Computed values

With hybrid DFT (HSE06), we obtain for Ba6Sr2Cu7CoO24 (Pmm2) a calculated bandgap energy of 0.0 eV.

Calculations on WNi14Ge (P4/mmm) with DFT (r2SCAN) yield a ΔEf of 0.0 eV/atom.

Calculations on LiRhTeO6 (P-31c) with hybrid DFT (HSE06) yield a calculated smallest direct band-gap energy Eg,dir of 0.54 eV.

With r2SCAN+U+rVV10, we obtain for Ca3VCl8 (R-3m) a maximum sphere-projected spin moment of 2.54 μ_B.

Calculations on CaBiS2F (P4/nmm) with hybrid DFT (HSE06) yield a calculated smallest direct band-gap energy Eg,dir of 1.11 eV, a calculated electronic band gap Eg with SOC included of 0.54 eV and a calculated spin-orbit-corrected direct band-gap energy of 0.54 eV.

Calculations on Sr4GaAl3 (Pmm2) with DFT (r2SCAN) yield a V/N of 33 Å3/atom.

Calculations on TmCoC2 (Amm2) with DFT (r2SCAN) yield an ε1 at 633 nm of 6.3 and an imaginary dielectric function ε2(633 nm) of 14.

With r2SCAN+U, we obtain for BaW2O6 (C2/m) an elastic stiffness C11 of 168 GPa, an elastic stiffness C12 of 114 GPa, an elastic stiffness C13 of 48.9 GPa, an elastic stiffness C22 of 184 GPa, an elastic stiffness C23 of 55.9 GPa and an elastic stiffness C33 of 98.5 GPa.

Calculations on Sc2MgNi (P4/mmm) with DFT (r2SCAN) yield a bulk elastic modulus of 66 GPa.

Calculations on Sr2MnSbSe5 (Cmc21) with r2SCAN+rVV10 yield a 3d orbital population per Mn atom (occupied states) of 5.3, a barycentre of the filled part of the Mn 3d band referenced to the Fermi energy of -2.94 eV, a 5s orbital population per Sb atom (occupied states) of 1.9, a barycentre of the filled part of the Sb 5s band referenced to the Fermi energy of -8.35 eV, a 5p orbital population per Sb atom (occupied states) of 2.4 and a 4p orbital population per Se atom (occupied states) of 4.9.

With DFT (r2SCAN), we obtain for Pd8SiAs2 (C2/m) an elastic stiffness C46 of 3.5 GPa.

With DFT (r2SCAN), we obtain for Ba2AgAu (P2_1/m) an ε1 at 633 nm of -5.6 and an imaginary dielectric function ε2(633 nm) of 9.6.